crystal, space group, functional, ΔH_f [eV atom⁻¹]
CaLaNi2Sb2, P63/mmc, r2SCAN meta-GGA, -0.85
titanium niobium boride (TiNb2B4), "Immm, #71", r2SCAN meta-GGA, -0.95
Ca6Ga5Al intermetallic, "Cmmm, #65", r2SCAN meta-GGA, -0.43
hafnium titanium copper silicide (Hf2TiCu4Si4), "Immm, #71", r2SCAN meta-GGA, -0.50
Mg3AgZn intermetallic, "Cmcm, #63", r2SCAN meta-GGA, -0.11
K2Eu(CO3)2, R-3m, r2SCAN meta-GGA, -2.12
KAlAs2O7, "P-1, #2", r2SCAN meta-GGA, -1.98
Y2PdPtGa4 intermetallic, "Amm2, #38", r2SCAN meta-GGA, -0.93
cesium copper zirconium selenide (Cs2Cu2ZrSe4), "C222, #21", r2SCAN+rVV10, -1.17
cobalt iridium antimonide (CoIrSb6), "C2/m, #12", r2SCAN meta-GGA, -0.27
vanadium nickel nitride (V3Ni2N), "P4132, #213", r2SCAN meta-GGA, -0.61
ruthenium platinum phosphide (RuPtP), "F-43m, #216", r2SCAN meta-GGA, -0.54
ScTaPd6 intermetallic, "P4/mmm, #123", r2SCAN meta-GGA, -0.69
spinel Yb2MgS4, -, r2SCAN meta-GGA, -1.91
KPdPS4, "P42/mnm, #136", r2SCAN+rVV10, -0.72
CoNi12Rh3 intermetallic, "P4/mmm, #123", r2SCAN meta-GGA, 0.01